Formula  System  Theory  Remark  Result
a-In–Ga–Zn–O with cation ratio In:Ga:Zn = 2:1:2  Ga atom (bonded to 5 O; 3.66 Å from the defect) at an O vacancy (charge +2; the missing O was bonded to 2 In and 1 Zn; nearest metals In at 2.3 Å, Zn at 2.6 Å, Zn at 2.8 Å, In at 2.9 Å and Zn at 3.2 Å)  LAK on r2SCAN geometries  such values missed their lab check; a learned potential made the glass  ⁷¹Ga quadrupole coupling constant (C_Q) -22.7 MHz
a-In–Ga–Zn–O with cation ratio In:Ga:Zn = 2:1:3  Ga atom (bonded to 4 O; to 5 O without the defect; 2.61 Å from the defect) at interstitial H (charge -1; as a hydroxyl; nearest metals Zn at 2.4 Å, Ga at 2.5 Å, Ga at 2.5 Å, Ga at 2.6 Å and Zn at 3.3 Å)  DFT (r2SCAN)  such values missed their lab check; a learned potential made the glass; metals trap two of the electrons, and in HSE06 such forms are almost never as stable as charge +1; includes a lasting rearrangement of the glass  ⁷¹Ga quadrupole coupling constant (C_Q) -11.4 MHz; η (EFG) 0.89
amorphous GaZnO_x (Ga/Zn = 5/1)  Ga atom (bonded to 4 O; 3.76 Å from the defect) at an O vacancy with one H 2.1 Å away (charge -1; as H on metal; the missing O was bonded to 3 Ga; the metals nearest to the vacant site are Ga at 1.5 Å, Ga at 1.7 Å, Ga at 2.5 Å, Ga at 3.5 Å and Zn at 3.5 Å)  LAK on r2SCAN geometries  such values missed their lab check; a learned potential made the glass; metals trap two of the electrons  ⁷¹Ga quadrupole coupling constant (C_Q) 5.8 MHz
amorphous In-Ga-Zn oxide (In:Ga:Zn = 2:3:1)  Ga atom (bonded to 5 O; 3.53 Å from the defect) at an O vacancy holding one H (charge -1; as H on metal; the missing O was bonded to 1 In, 2 Ga and 1 Zn; nearest metals In at 1.6 Å, Ga at 2.0 Å, Ga at 2.1 Å, Zn at 2.7 Å and Ga at 3.5 Å)  LAK on r2SCAN geometries  such values missed their lab check; a learned potential made the glass; it may ionize in a larger cell; metals trap two of the electrons, and in HSE06 such forms are almost never as stable as charge +1  ⁷¹Ga quadrupole coupling constant (C_Q) 8.6 MHz
a-In–Ga–Zn–O with cation ratio In:Ga:Zn = 1:3:6  Ga atom (bonded to 4 O at 1.80 to 1.89 Å), quenched structure 7, no defects  HSE06 on r2SCAN geometries  such values missed their lab check; a learned potential made the glass  ⁷¹Ga quadrupole coupling constant (C_Q) 19.2 MHz
amorphous In-Ga-Zn oxide (In:Ga:Zn = 1:3:2)  Ga atom (bonded to 5 O at 1.81 to 2.35 Å), defect-free, quenched sample 6  HSE06 on r2SCAN geometries  such values missed their lab check; a learned potential made the glass; the sign means little, as η is near 1  ⁷¹Ga quadrupole coupling constant (C_Q) -20.1 MHz
a-In–Ga–Zn–O with cation ratio In:Ga:Zn = 1:4:1  Ga atom (bonded to 4 O at 1.82 to 1.89 Å) (the higher in coupling of 2 such), quenched structure 3, no defects  DFT (r2SCAN)  such values missed their lab check; a learned potential made the glass  ⁷¹Ga quadrupole coupling constant (C_Q) 21.2 MHz; η (EFG) 0.69
amorphous InGaO_x (In/Ga = 1/5)  Ga atom (bonded to 5 O; 2.62 Å from the defect) at interstitial H (charge +1; as a hydroxyl; nearest metals Ga at 2.5 Å, In at 2.6 Å, Ga at 2.6 Å, Ga at 2.7 Å and In at 2.8 Å)  HSE06 on r2SCAN geometries  such values missed their lab check; a learned potential made the glass; the sign means little, as η is near 1  ⁷¹Ga quadrupole coupling constant (C_Q) 17.1 MHz
a-In–Ga–Zn–O with cation ratio In:Ga:Zn = 1:2:1  Ga atom (bonded to 4 O at 1.78 to 1.87 Å), quenched structure 5, no defects  DFT (r2SCAN)  such values missed their lab check; a learned potential made the glass  ⁷¹Ga quadrupole coupling constant (C_Q) 19.0 MHz; η (EFG) 0.86
amorphous GaZnO_x (Ga/Zn = 1/1)  Ga atom (neighbours O at 1.81, 1.83, 1.85 and 1.87 Å; nearest metal Zn at 3.17 Å; 2.56 Å from the defect) at interstitial H (charge +1; as a hydroxyl; nearest metals Ga at 2.4 Å, Zn at 2.5 Å, Ga at 2.6 Å, Zn at 3.1 Å and Zn at 3.1 Å)  DFT (r2SCAN)  such values missed their lab check; a learned potential made the glass; includes a lasting rearrangement of the glass  ⁷¹Ga quadrupole coupling constant (C_Q) -13.4 MHz; η (EFG) 0.73
amorphous Ga2O3 (a-Ga2O3)  Ga atom (bonded to 5 O; 2.91 Å from the defect) at interstitial H (charge +1; as a hydroxyl; nearest metals Ga at 2.5 Å, Ga at 2.5 Å, Ga at 2.7 Å, Ga at 2.9 Å and Ga at 3.1 Å)  DFT (r2SCAN)  such values missed their lab check; a learned potential made the glass  ⁷¹Ga quadrupole coupling constant (C_Q) -20.6 MHz; η (EFG) 0.03
amorphous InGaO_x (In/Ga = 1/2)  Ga atom (bonded to 4 O; 3.46 Å from the defect) at an O vacancy (charge +2; the missing O was bonded to 2 In and 1 Ga; nearest metals In at 2.1 Å, Ga at 2.2 Å, In at 2.5 Å, In at 2.9 Å and In at 3.1 Å)  LAK on r2SCAN geometries  such values missed their lab check; a learned potential made the glass; includes a lasting rearrangement of the glass  ⁷¹Ga quadrupole coupling constant (C_Q) 15.0 MHz
amorphous GaZnO_x (Ga/Zn = 1/2)  Ga atom (bonded to 4 O; 2.93 Å from the defect) at an O vacancy (charge +2; the missing O was bonded to 2 Ga and 1 Zn; nearest metals Zn at 2.8 Å, Ga at 2.9 Å, Ga at 3.0 Å, Zn at 3.0 Å and Ga at 3.3 Å)  DFT (r2SCAN)  such values missed their lab check; a learned potential made the glass; includes a lasting rearrangement of the glass  ⁷¹Ga quadrupole coupling constant (C_Q) 25.0 MHz; η (EFG) 0.50
a-In–Ga–Zn–O with cation ratio In:Ga:Zn = 2:1:1  Ga atom (bonded to 5 O; 2.42 Å from the defect) at an O vacancy (charge +2; the missing O was bonded to 2 In, 1 Ga and 1 Zn; nearest metals In at 2.1 Å, Ga at 2.4 Å, In at 2.7 Å, Zn at 2.7 Å and In at 3.5 Å)  LAK on r2SCAN geometries  such values missed their lab check; a learned potential made the glass  ⁷¹Ga quadrupole coupling constant (C_Q) -20.6 MHz
amorphous Ga-Zn oxide (Ga:Zn = 2:1)  Ga atom (bonded to 4 O; 3.08 Å from the defect) at an O vacancy (charge 0; the missing O was bonded to 2 Ga and 1 Zn; nearest metals Zn at 1.5 Å, Ga at 1.6 Å, Ga at 1.8 Å, Ga at 3.1 Å and Ga at 3.3 Å)  DFT (r2SCAN)  such values missed their lab check; a learned potential made the glass  ⁷¹Ga quadrupole coupling constant (C_Q) -22.5 MHz; η (EFG) 0.53
amorphous In-Ga oxide (In:Ga = 3:1)  Ga atom (neighbours O at 1.85, 1.87, 1.90, 2.00 and 2.03 Å; nearest metal Ga at 2.92 Å; 2.24 Å from the defect) at an O vacancy (charge +2; the missing O was bonded to 3 In and 1 Ga; nearest metals In at 2.2 Å, Ga at 2.2 Å, In at 2.3 Å, In at 2.5 Å and In at 3.3 Å)  DFT (r2SCAN)  such values missed their lab check; a learned potential made the glass; the structure isn't a minimum in HSE06  ⁷¹Ga quadrupole coupling constant (C_Q) -16.6 MHz; η (EFG) 0.49